At the r2SCAN+rVV10 level, SnMoN (space group P-1) shows a mass per unit volume of 7.93 g/cm³, an energy relative to competing phases of 98 meV atom⁻¹, an E_coh of 5.06 eV atom⁻¹ and a DOS(E_F) of 0.35 per eV per atom. According to HSE06 hybrid DFT, BeNi3O4 (space group R3m, no. 160) has a net magnetic moment μ of 0.00 μB per atom. According to r2SCAN meta-GGA, ScTi3Pd12 (space group Im-3m, no. 229) has a mass per unit volume of 10.17 g/cm³, an E_coh of 4.93 eV atom⁻¹ and a DOS(E_F) of 0.106 per eV per atom. According to r2SCAN+rVV10, Al3CO2 (space group R-3m, no. 166) has a ΔH_f of -1.66 eV atom⁻¹. According to r2SCAN meta-GGA, NbFeGe (space group Pnma, no. 62) has a maximum local magnetic moment of 2.62 μB, a magnetization of 0.00 T, an absolute DOS spin polarization at E_F of 0.00 % and an energy gain of the FM state over the most stable alternative spin configuration of -37 meV per magnetic atom. According to r2SCAN meta-GGA, Co4NiB (space group Cmcm, no. 63) has a ΔH_f of -0.05 eV atom⁻¹. At the PET-OMat, harmonic, on a structure that the potential relaxed and DFT didn't level, Ti7Ge (space group P-6m2, no. 187) shows a lowest Γ-point optical phonon frequency from a machine-learned potential (negative if imaginary) of 16 cm⁻¹, an ω_max(Γ) (MLIP, no LO-TO splitting) of 306 cm⁻¹, a lowest vibrational wavenumber among modes that double the unit cell (machine-learned force field, negative when imaginary) of 8 cm⁻¹, a most negative phonon frequency (MLIP, 0 if no imaginary modes) of 0 cm⁻¹, an upper limit of the phonon spectrum predicted by an ML potential of 306 cm⁻¹ and a ⟨ω_ph⟩ (ML potential) of 185 cm⁻¹. According to r2SCAN+U, NiMnCr2O6 (space group R3, no. 146) has a cell volume per atom of 9.6 Å³/atom. At the r2SCAN meta-GGA level, Mn3Ni24Ge5 (space group R-3m, no. 166) shows a G-modulus of 96 GPa and a tensile modulus of 249 GPa. At the HSE06 hybrid DFT level, Cu3Te4Cl4 (space group Fddd, no. 70) shows a theoretical E_g^dir of 0.41 eV. At the an optimally tuned hybrid (PBE-based) level, layered Cs3Sb2I9 shows a tuned short-range exact-exchange admixture of 41.2 % and a spatial spread of the Wannier orbital on which the hybrid functional is tuned of 2.54 Å². According to r2SCAN meta-GGA, YOsAl (space group Imma) has a G-modulus of 54 GPa and a tensile modulus of 144 GPa.